Calculated properties

Q: What does DFT-r2SCAN give for a Sb substitutional on Se (site 5 of 6) in a sheet of Pt2SSe3 (8.33% Sb doping) (remark: doubtful)?
A: The work function is 5.99 eV.

Task: estimate the N12 result for the (101) surface of Zr4CuAs in P4/mcc (6.2 Å film).
Answer: work function 3.19 eV

Task: estimate the DFT-PBEsol result for a (100) slab of BaZn2InSn (thickness ≈ 9 Å, indices referred to the ordered cell, Ga substituted for the outermost In).
Answer: work function 3.51 eV

Task: estimate the DFT-HSE06 result for a (110) slab of MnPt2Al (about 12 Å thick, with gallium in place of the outermost aluminum).
Answer: work function 4.57 eV

Task: estimate the DFT-PBEsol result for Sc3NiGa3Ge2(10-10) in P-62m, No. 189 (11.4 Å slab).
Answer: work function 3.61 eV

Q: What does DFT-r2SCAN give for a (100) slab of SrMgPd (about 8 Å thick, with silicon in place of the outermost palladium)?
A: The work function is 3.67 eV.

Q: What does optB88-vdW give for the (100) surface of IrPt8 in I4/mmm (8.3 Å film)?
A: The work function is 5.63 eV.

Q: What does DFT-r2SCAN give for RuIn3(100) in P4_2/mnm, No. 136 (7.0 Å slab) (remark: doubtful)?
A: The work function is 4.06 eV.